First-principles data

hybrid DFT (HSE06) predicts that a (100) film of ScPd5Ag2 (about 8 Å thick ({110} on the underlying tetragonal axes), with Zn for the outermost Ag) has a workfunction of 4.32 eV.